DFT results

Task: estimate the DFT (PBEsol) result for the band of the symmetric Rh-N stretch of NH2 bonded to two Rh (2 modes per cell) at the reacting site after the step N2H4 → NH2* + NH2* (N2H4 dissociates at its N-N bond) on clean Rh(111) (supercell cross-section 1.0 nm²) (remark: not checked against measurements; the product may have lower forms).
Answer: infrared intensity (per cell, field normal to the surface) 0.2 km/mol

Task: estimate the harmonic transition-state theory on RPBE//rev-vdW-DF2 result for AlHI<sub>2</sub>* → AlHI* + I* on the Al-terminated NiAl(100) surface (remark: the saddle has no imaginary mode on a rigid slab; an earlier saddle may be higher).
Answer: log10 of the forward rate constant in s⁻¹ (200 °C) 12.5, log10 of the forward rate constant in s⁻¹ (300 °C) 12.5, log10 of the forward rate constant in s⁻¹ (400 °C) 12.5, log10 of the backward rate constant in s⁻¹ (300 °C, per site at unit coverages) 7.4 and log10 of the reaction probability per collision from the gas (300 °C) 0.0

Task: estimate the HSE06-D3(BJ) on r2SCAN+rVV10 geometries result for a bilayer of PtSSe (S-Pt-Se from the bottom) on ZrS2 in AbC CaB stacking (sites lettered from the bottom, anions in capitals, strained to a common lattice) (remark: not checked against measurements; sensitive to the layer spacing, which this method didn't relax).
Answer: energy relative to AbC AbC stacking 155.37 meV per unit cell

Q: What does hybrid DFT (HSE06) give for a vacancy of O next to a vacancy of O in rutile GeO2 (P42/mnm) (charge +1, spin 1/2, about C2h symmetry, nucleus: O with 3 Ge at 1.87 to 1.92 Å, 4.45 Å from the atom with the most spin, mean of 2 alike)?
A: The principal ¹⁷O hyperfine value (smallest in size) is -2.58 MHz, the principal ¹⁷O hyperfine value (middle in size) is -2.60 MHz, the principal ¹⁷O hyperfine value (largest in size) is -3.92 MHz and the core-polarization part of the isotropic ¹⁷O hyperfine coupling is 0.28 MHz.